DFT results

With r2SCAN meta-GGA, we obtain for rutile NbO2 (P42/mnm) an optical transmission window width above the lowest-energy plasmon of 0.72 eV, a width of the hyperbolic energy window of 1.36 eV, a C* of 4, a lightness L* of 65, an a* of 0.00 and a CIE b* of 4.